formula  symmetry  theory  mean distance from Ti to its 4 nearest neighbours [Å]
WTi2O6  C2  GGA-PBEsol  1.839